DFT results

According to rev-vdW-DF2, the band of the antisymmetric C-H stretch of CH3 bonded to Al (4 modes per cell) at the reacting site before the step AlMe2* → AlMe* + Me* (earlier: AlMe3 monomer dissociates at its bond to Me) on pristine amorphous InGaZnO<sub>4</sub> (simulation cell of 1.2 nm²) (remark: not checked against measurements; one small patch, and a learned potential made the glass) has a per-cell infrared absorption intensity for light polarized normal to the surface of 12 km/mol.
According to PBEsol, the band of the symmetric C-H stretch of CH3 bonded to N (3 modes per cell) at the reacting site after the step N-H* + Hf(NEtMe)4 → N-Hf(NEtMe)3* + HNEtMe on (2×1)-reconstructed Si(100) surface with each dimer capped by one NH<sub>2</sub> and one H and all NH<sub>2</sub> on the same side of the row (simulation cell of 1.2 nm²) (remark: not checked against measurements; the product may have lower forms; rough, from few k-points) has an infrared intensity per cell, sum of the two in-plane polarizations of 310 km/mol.
At the r2SCAN+rVV10 level, the band of the symmetric Si-C stretch of CH3 bonded to Ru and Si (one mode per cell) at the reacting site before the step Cl* + SiMe3* → SiMe3Cl (earlier: SiMe3Cl dissociates at its bond to Cl) on adsorbate-free Ru(0001) (simulation cell of 1.0 nm²) (remark: not checked against measurements) shows a per-cell infrared absorption intensity for light polarized normal to the surface of 1.2 km/mol.
At the PBEsol level, the band of the bend of OH bonded to Si (mixed with the Si-O stretch of OH bonded to Si; motion of the slab's own bonds; the 3rd highest in wavenumber of 3 such; one mode per cell) at the reacting site after the step O-Ru(C5H5)(CO)2* + H2O → O-Ru(OH)(CO)2* + CpH (earlier: RuCpEt(CO)2 binds at O-H and loses Et as C2H6) on α-cristobalite SiO2(101) with 4.9 single silanols per nm² (1.6 nm² cell) (remark: not checked against measurements; the product may have lower forms) shows a per-cell infrared absorption intensity for light polarized normal to the surface of 35 km/mol.